DFT results

When trigonal Nb6SnS8 (#147) is calculated with r²SCAN, the density of electronic states at εF is 0.14 per eV per atom. When Mg2InSn2 (P4/mbm) is calculated with r²SCAN, the density of electronic states at εF is 0.28 per eV per atom. We ran r²SCAN on Ta3Te4 (C2/m) and found that its density of electronic states at εF is 0.47 per eV per atom. When orthorhombic Au3PtCa4 (#25) is calculated with r²SCAN, the density of electronic states at εF is 0.41 per eV per atom. We ran r²SCAN on tetragonal PtIrZr4 (#124) and found that its density of electronic states at εF is 1.05 per eV per atom. When Nb2VB6 (P6/mmm) is calculated with r²SCAN, the density of electronic states at εF is 0.29 per eV per atom. We ran r²SCAN on tetragonal V4La3SrO16 (#115) and found that its density of electronic states at εF is 0.39 per eV per atom. We ran r²SCAN on monoclinic Al3Mo4Ti2C3 (#15) and found that its density of electronic states at εF is 0.43 per eV per atom.